DFT results

Task: estimate the HSE06 result for YNi2SiP (No. 107).
Answer: density of states within about 0.2 eV of the Fermi level 0.279 states/eV per atom

Q: What does r2SCAN give for the (11-20) facet of CaLaPd4Ga2 (No. 187) (10.9 Å thick film) (remark: doubtful)?
A: The density of states within about 0.2 eV of the Fermi level is 0.535 states/eV per atom.

Q: What does HSE06 give for the (001) surface of Hf2Au8Zn (Immm) (6.3 Å film)?
A: The density of states within about 0.2 eV of the Fermi level is 0.234 states/eV per atom.

Task: estimate the BEEF-vdW result for the (110) surface of Ni5Ge (Cmme) (6.0 Å film).
Answer: density of states within about 0.2 eV of the Fermi level 1.467 states/eV per atom, spin polarisation near the Fermi level -59.53 % and largest spin moment on one atom 0.513 μB

Task: estimate the PBEsol result for the (11-20) facet of Ta2NbWC4 (No. 160) (6.2 Å thick film).
Answer: density of states within about 0.2 eV of the Fermi level 0.486 states/eV per atom

Q: What does PBEsol give for the (100) facet of LaNiCuAl2 (No. 129) (8.4 Å thick film)?
A: The density of states within about 0.2 eV of the Fermi level is 0.705 states/eV per atom.

Q: What does HSE06 give for the (11-20) facet of Hf4C3 (No. 166) (8.2 Å thick film)?
A: The density of states within about 0.2 eV of the Fermi level is 0.300 states/eV per atom.

Q: What does r2SCAN+rVV10 give for Ni4Cu5 (No. 139)?
A: The density of states within about 0.2 eV of the Fermi level is 0.756 states/eV per atom, the spin polarisation near the Fermi level is -54.17 % and the largest spin moment on one atom is 0.483 μB.